Within r²SCAN+rVV10, La2RuIr(001) surface [I4/mmm, #139] is found to have a work function of 2.13 eV.

Zn-doped (10^16 cm⁻³) CuGaS2 alloyed with 45% CuGaSe2 and grown at 950 °C with an anion share of 0.9 and a Cu share of 1 was studied in r²SCAN, where its log₁₀(p/cm⁻³) equals 20.98, its log10 of the solid solubility limit in atoms/cm³ equals 21.24 and its dopant chemical potential relative to saturation equals -1.35 eV.

Within r²SCAN+rVV10, PbSnS2 [Pmc21, #26] is found to have a formation energy per atom of -0.60 eV atom⁻¹.

Within DFT (r2SCAN), NaHf4Rh3Au2(001) surface [P4/mmm, #123] is found to have a surface energy of 0.62 J/m².

Within DFT-PBEsol, BaCaSiS4 [Pnma, #62] is found to have a density of 3.07 g/cm3.

Within r²SCAN, Ga-doped Ge with a doping level of 10^20.21 cm⁻³ and a growth temperature of 800 °C is found to have a log₁₀(p/cm⁻³) of 20.21.

NpCu2As2 [P-3m1, #164] was studied in the free ion's multiplets, where its 300 K effective moment of the f-block ion in the free-ion limit equals 2.9 μB.

Within DFT (r2SCAN), clinoenstatite (MgSiO3) [P21/c] is found to have a magnetization M of 0.00 Bohr magnetons per atom.